DFT results

[LAK on r2SCAN geometries] amorphous ternary oxide containing gallium and zinc in a mole ratio of 1 to 2, O atom (neighbours Ga at 1.85 Å (which has 4 O), Ga at 1.92 Å (4 O), Ga at 2.00 Å (4 O); 2.51 Å from the defect) at interstitial H (charge -1; as H on metal; nearest metals Zn at 1.7 Å, Ga at 1.8 Å, Ga at 2.7 Å, Zn at 2.8 Å and Zn at 3.0 Å) (remark: such values missed their lab check; a learned potential made the glass; usually not the lowest form at this charge; includes a lasting rearrangement of the glass): ¹⁷O C_Q = 5.17 MHz, ηQ = 0.21
[r2SCAN+rVV10] amorphous SiO2 with 4.1 OH/nm², band of the bend of CH bonded to two C and Hf (mixed with the C-C stretch of CH bonded to two C and Hf; antisymmetric deformation of CH3 bonded to N; the highest in wavenumber of 6 such; 3 modes per cell) at the reacting site before the step O-H* + (O)2Hf(C5H5)(NMe2)* → (O)3Hf(C5H5)* + HNMe2 (earlier: HfCp(NMe2)3 binds at O-H and loses NMe2 as HNMe2, then the grafted group loses NMe2 as HNMe2 to another O-H), in-plane cell area of 1.5 nm² (remark: such values missed their lab check in r2SCAN+rVV10; one small patch, and a learned potential made the glass): harmonic vibrational frequency of the band's lowest mode = 1460 1/cm, harmonic vibrational frequency of the band's highest mode = 1467 1/cm
[HSE06 on r2SCAN geometries] amorphous ternary oxide containing gallium and zinc in a mole ratio of 2 to 1, O atom (bonded to 2 Ga and 1 Zn; 3.58 Å from the defect) at an O vacancy (charge +2; the missing O was bonded to 2 Ga and 1 Zn; nearest metals Zn at 2.6 Å, Zn at 3.0 Å, Ga at 3.1 Å, Ga at 3.2 Å and Ga at 3.6 Å) (remark: such values missed their lab check; a learned potential made the glass): ¹⁷O C_Q = 5.94 MHz
[rev-vdW-DF2] CH2C(O)CHC(CH2)O adsorbed on the Ir(100) surface: d_min(C–Ir), adsorbate C to surface Ir = 2.14 Å, d_min(O–Ir), adsorbate O to surface Ir = 2.19 Å, max. C-C bond length (adsorbate) = 1.46 Å, C–O bond distance in the adsorbate = 1.34 Å